Within transition-state theory on RPBE//r2SCAN+rVV10, the etch step (*Si)2(*SiH)SiH + NH3(g) → (*Si)2SiH(NH2) + *SiH2 (NH3 breaking the Si-Si dimer bond) on Si(100)-(2×1) slab fully H-capped at the dimers, one H per dimer atom (in-plane supercell area: 1.18 nm2) (remark: r2SCAN+rVV10 missed its lab check on barriers) is found to have a log10 r (r in s⁻¹ per free site) from the gas phase at 1 Torr, 25 °C of -18.3, a log10 r (r in s⁻¹ per free site) from the gas phase at 1 Torr, 250 °C of -9.1 and a log10 r (r in s⁻¹ per free site) from the gas phase at 1 Torr, 600 °C of -4.2.
Within transition-state theory on r2SCAN+rVV10, the reaction O-SiH3* + N2O → O-SiH2(OH)* + N2 (oxidant's insertion; following O-H* + SiH3(NiPr2) → O-SiH3* + HNiPr2; the grafted Si is bonded to one O of the surface) on α-cristobalite SiO<sub>2</sub>(101) terminated by 4.9 non-geminal single silanol groups per nm² (1.63 nm² simulation cell) (remark: not checked against measurements) is found to have a log10 r (r in s⁻¹ per free site), from the gas phase at 1 Torr and 100 °C of -19.9, a log10 r (r in s⁻¹ per free site), from the gas phase at 1 Torr and 200 °C of -14.9, a log10 r (r in s⁻¹ per free site), from the gas phase at 1 Torr and 300 °C of -11.7, a log10 r (r in s⁻¹ per free site), from the gas phase at 1 Torr and 400 °C of -9.4, a base-10 logarithm of the rate constant (s⁻¹) at 100 °C, with the adsorbed state as the initial state of -14.0 and a base-10 logarithm of the rate constant (s⁻¹) at 200 °C, with the adsorbed state as the initial state of -8.4.
Within transition-state theory on r2SCAN+rVV10, the reaction SiH3CH3(g) → SiH3* + CH3* (dissociative adsorption) at two bonded surface atoms (bare Ge and bare Ge) on otherwise hydrogen-terminated Ge(110) surface (1.36 nm² simulation cell) (remark: this method missed its lab check on barriers) is found to have a log10 r (r in s⁻¹ per free site), from the gas phase at 1 Torr and 300 °C of -9.9, a log10 r (r in s⁻¹ per free site), from the gas phase at 1 Torr and 400 °C of -8.2, a log10 r (r in s⁻¹ per free site), from the gas phase at 1 Torr and 500 °C of -6.9, a base-10 logarithm of the rate constant (s⁻¹) at 300 °C, with the adsorbed state as the initial state of -2.7, a base-10 logarithm of the rate constant (s⁻¹) at 400 °C, with the adsorbed state as the initial state of -0.6 and a base-10 logarithm of the rate constant (s⁻¹) at 500 °C, with the adsorbed state as the initial state of 1.0.
The reaction SiCl4(g) → SiCl3* + Cl* (dissociative adsorption; SiCl3 goes to the C atom and Cl to the Si atom) at an atom of a step's edge and a top atom bonded to it (bare Si and bare C) on 4H-SiC(000-1) with single-bilayer steps and hydrogen passivation everywhere but the reaction site (2.62 nm² simulation cell) was studied in transition-state theory on ωB97M-V//r2SCAN+rVV10 (remark: r2SCAN+rVV10 missed its lab check on barriers), where its log10 r (r in s⁻¹ per free site), from the gas phase at 1 Torr and 1100 °C equals 2.8, its log10 r (r in s⁻¹ per free site), from the gas phase at 1 Torr and 1350 °C equals 2.7, its log10 r (r in s⁻¹ per free site), from the gas phase at 1 Torr and 1600 °C equals 2.7, its base-10 logarithm of the rate constant (s⁻¹) at 1100 °C, with the adsorbed state as the initial state equals 11.5, its base-10 logarithm of the rate constant (s⁻¹) at 1350 °C, with the adsorbed state as the initial state equals 11.5 and its base-10 logarithm of the rate constant (s⁻¹) at 1600 °C, with the adsorbed state as the initial state equals 11.6.
The reaction Ge2H6(g) → GeH3* + GeH3* (dissociative adsorption; GeH3 goes to the Si atom and GeH3 to the Ge atom) at the two atoms of one dimer (bare Si and bare Ge) on pseudomorphic Si<sub>0.5</sub>Ge<sub>0.5</sub>(001)-2×1 on the Si lattice (−2.0% strain), with co-adsorbed H on sites surrounding the reaction site (2.36 nm² simulation cell) was studied in transition-state theory on HSE06-D3(BJ)//r2SCAN+rVV10 (remark: r2SCAN+rVV10 missed its lab check on barriers; a lower path may exist; one random arrangement of the alloy), where its log10 r (r in s⁻¹ per free site), from the gas phase at 1 Torr and 400 °C equals 0.9, its log10 r (r in s⁻¹ per free site), from the gas phase at 1 Torr and 600 °C equals 1.1, its log10 r (r in s⁻¹ per free site), from the gas phase at 1 Torr and 800 °C equals 1.3, its log10 r (r in s⁻¹ per free site), from the gas phase at 1 Torr and 1000 °C equals 1.5, its base-10 logarithm of the rate constant (s⁻¹) at 400 °C, with the adsorbed state as the initial state equals 6.2 and its base-10 logarithm of the rate constant (s⁻¹) at 600 °C, with the adsorbed state as the initial state equals 7.7.
Within transition-state theory on HSE06-D3(BJ)//r2SCAN+rVV10, the etch step (*N)2SiF2 + HF(g) → (*N)SiF3 + *NH (HF breaking the Si-N back bond; once the site has reacted with 1 HF; the site also has a dative bond to *NH2) on β-Si<sub>3</sub>N<sub>4</sub>(0001) with F and NH coverages of 6.0 and 6.0 nm⁻² (lateral cell size: 1.50 nm²) (remark: r2SCAN+rVV10 missed its lab check on barriers) is found to have a log₁₀ of the barrier-crossing rate (s⁻¹ per free site) from the gas phase at 25 °C and 1 Torr of -9.7, a log₁₀ of the barrier-crossing rate (s⁻¹ per free site) from the gas phase at 250 °C and 1 Torr of -4.6 and a log₁₀ of the barrier-crossing rate (s⁻¹ per free site) from the gas phase at 600 °C and 1 Torr of -1.8.
The etch step CHF3(g) → CF2 (near the surface, with no covalent bond to it) + F (on 1 Ga) + H (on 1 N) (CHF3 breaking its C-F bond) on clean GaN(10-10) (lateral cell size: 0.99 nm²) was studied in transition-state theory on r2SCAN+rVV10 (remark: not checked against measurements), where its log₁₀ of the barrier-crossing rate (s⁻¹ per free site) from the gas phase at 25 °C and 1 Torr equals 2.5, its log₁₀ of the barrier-crossing rate (s⁻¹ per free site) from the gas phase at 250 °C and 1 Torr equals 2.4, its log₁₀ of the barrier-crossing rate (s⁻¹ per free site) from the gas phase at 600 °C and 1 Torr equals 2.6, its log10 of the forward rate constant (s⁻¹) at 25 °C, starting from the adsorbed reactant equals 3.9, its log10 of the forward rate constant (s⁻¹) at 250 °C, starting from the adsorbed reactant equals 7.8 and its log10 of the forward rate constant (s⁻¹) at 600 °C, starting from the adsorbed reactant equals 9.9.
Within transition-state theory on rev-vdW-DF2//r2SCAN+rVV10, the etch step CH2F2(g) → CH2F (on 1 O) + F (on 2 Zn) (CH2F2 breaking its C-F bond) on clean amorphous InGaZnO<sub>4</sub> surface (lateral cell size: 1.16 nm²) (remark: not checked against measurements; one patch of a glass that a learned potential made) is found to have a log₁₀ of the barrier-crossing rate (s⁻¹ per free site) from the gas phase at 25 °C and 1 Torr of -10.3, a log₁₀ of the barrier-crossing rate (s⁻¹ per free site) from the gas phase at 250 °C and 1 Torr of -5.2, a log₁₀ of the barrier-crossing rate (s⁻¹ per free site) from the gas phase at 600 °C and 1 Torr of -2.2, a log10 of the forward rate constant (s⁻¹) at 25 °C, starting from the adsorbed reactant of -9.6, a log10 of the forward rate constant (s⁻¹) at 250 °C, starting from the adsorbed reactant of -0.1 and a log10 of the forward rate constant (s⁻¹) at 600 °C, starting from the adsorbed reactant of 5.0.